Calculated properties

Within CCSD(T)//ωB97X-D3(BJ), the electron-impact fragmentation of C2F3Cl gas into the cation CFClCF⁺ and the atomic anion F⁻ (parent molecule: chlorotrifluoroethylene) (remark: not checked against measurements; a ground state's spin is unsure) is found to have a reaction threshold energy from thermochemistry at 0 K of 11.89 eV.

Within r2SCAN+rVV10, Al-substituted Pbca ZrO2 (antipolar orthorhombic), Al/(all cations) = 6.25%, compensating O vacancy site fraction = 1.56% (ε_xx = ε_yy = -3% referred to the polar phase's (111) plane, this phase's own lowest-energy orientation, one SQS realization, Zr30Al2O63) (remark: not checked against measurements) is found to have a shortest lattice parameter of the pseudocubic cell of 4.991 Å, a middle pseudocubic lattice parameter of 5.038 Å and a long-axis lattice parameter of the pseudocubic cell of 5.174 Å.

Hydrogen trapped by the nitrogen vacancy in Ti2AlN (P6_3/mmc, hexagonal) (H coordinated by 6 Ti) was studied in DFT (r2SCAN), where its closest H-Ti contact equals 2.12 Å and its off-centre distance of hydrogen from the closest ideal nitrogen site (vacated) equals 0.00 Å.

a 3-layer stack of MoSe2 in AbA CaC AcA stacking (sites lettered from the bottom, anions in capitals) was studied in rev-vdW-DF2 with spin-orbit coupling (remark: not checked against measurements), where its calculated band gap E_g equals 0.99 eV.